Simulation summary

According to r2SCAN, a EuLi2GeS4(100) slab (I-42m) (film thickness 6.5 Å) has a CBM depth below vacuum of 3.73 eV. At the HSE06 level, an Al2CuNi2(11-20) slab (P3m1) (film thickness 4.0 Å) (remark: doubtful: it includes the strain energy of another functional's geometry) shows a surface formation energy of 1.58 J/m2. At the WC level, an Al3Cu3Pt4(11-20) slab (P3m1) (film thickness 8.3 Å) (remark: doubtful: it includes the strain energy of another functional's geometry) shows a surface formation energy of 1.66 J/m2. At the r2SCAN level, Mo6NbTaTi (Fmm2) shows a cell parameter a of 4.577 angstrom, a lattice constant b of 13.33 angstrom, a c lattice constant of 9.515 angstrom, a ρ of 10.27 g/cm³, a mean nearest-neighbour (NN) spacing of 2.696 angstrom and a minimum distance between any two atoms of 2.665 angstrom. At the r2SCAN+SOC level, the (001) surface of Ti3MoPt (Cmcm) (6.6 Å film) shows a density of electronic states g(E) within roughly 0.2 eV on either side of the Fermi level of 0.856 states/eV per atom. At the PBEsol level, neutral antisite Ir on the Pt sublattice in Pt2Ir3La (P6/mmm) (36-atom supercell, elemental reference states) shows a defect formation enthalpy ΔH_f of 0.72 eV. According to LDA, PtNiSi4 (P4/mmm) has an average volume per atom of 14.3 A^3/atom. At the r2SCAN level, the (11-20) surface of Pt2NiCu5 (R3m) (3.9 Å film) shows an E_vac − E_F of 4.62 eV. At the r2SCAN level, P replacing N (site 6 of 7) in Mo6Nb2CN7 (P3m1) (3.57% P-doped) (remark: doubtful: the cells may differ in a second way, such as a distortion that only some of them made, so their differences needn't come from the stated change) shows a cell parameter a of 2.902 angstrom, a c lattice constant of 22.88 angstrom and a ΔV/V (per-atom volumes) of 1.751 %. According to MACE-MPA-0 (machine-learned potential), HfTiNbN3 (P3m1) has a bulk modulus B_0 of 270 GPa. According to HSE06, the (110) surface of FeIrCo4 (Pmmm) (8.2 Å film) (remark: not the ground state) has a total magnetic moment per atom of 1.98 μ_B/atom. At the PET-OMat-S (machine-learned potential) level, Ag replacing Ni in AlNi2Ti2 (P4/mbm) (1 of 12 replaced) shows an energy of substitution of 1.42 eV.